Calculated properties

Cd$_2$Hg$_2$Lu$_3$Eu (P$\bar{4}$m2) by SCAN (remark: doubtful: it includes the strain energy of another functional's geometry) → excess enthalpy over a mechanical mixture of Fm$\bar{3}$m Eu$_2$HgCd and Fm$\bar{3}$m Lu$_2$HgCd 20.80 meV atom⁻¹